{"compound": "monoclinic zirconia", "system": "Tc incorporated on the Zr sublattice, charge state +3", "method": "r²SCAN", "Zr Bader charge (mean of 4 atoms, 3.5 Å from defect centre) [e]": 2.67, "Zr Bader charge (mean of 2 atoms, 3.6 Å from defect centre) [e]": 2.67, "net Bader charge of one oxygen atom located 3.7 Å from the centre of the defect [e]": -1.29, "net Bader charge of one zirconium atom located 4.0 Å from the centre of the defect [e]": 2.67, "net Bader charge of one oxygen atom located 4.4 Å from the centre of the defect [e]": -1.35}
{"compound": "aqueous oxidation of the Ge-Si bond of Ge(OH)-Si at a corner of a ten-atom cage cut from silicon and capped with H, as on a (111) face, with Si elsewhere (a cluster model of SiGe) by HO2⁻", "system": "3 additional explicit water molecules, 1 M etchant, stepwise oxidation", "method": "r²SCAN-D4/SMD//B3LYP-D4", "remark": "this method missed its lab check", "reactant-complex free energy at 25 °C, referenced to the free reactants [kJ/mol]": -1.6, "Gibbs free energy of the first transition state (Si-O bond formation) relative to the separated reactants at 25 °C [kJ/mol]": 23.5, "relative Gibbs energy of the intermediate (bond unbroken, 25 °C, separated reactants = 0) [kJ/mol]": -7.5, "Gibbs energy of the second transition state relative to the separated reactants (Ge-O forms, Ge-Si breaks and O-O breaks, 25 °C) [kJ/mol]": -0.6, "relative Gibbs energy of the post-reaction complex (25 °C, separated reactants as zero) [kJ/mol]": -413.9}